First-principles data

At the PBEsol level, Ta2Ir (I4/mmm) shows a volume per atom of 16.5 Å³ per atom. According to PET-OMat-S (machine-learned potential), MnInAl2 (I4/mmm) has a volume per atom of 16.2 Å³ per atom.